Simulation summary

When Ni-doped Σ11 (113)[1-10] symmetric tilt grain boundary in fcc Cu (area per solute atom of 0.85 nm²) is calculated with DFT (r2SCAN) (remark: not checked against measurements), the free-surface segregation energy from a substitutional site in bulk Cu (negative if bound) (solute at its most stable site on either fracture surface) is -0.01 eV.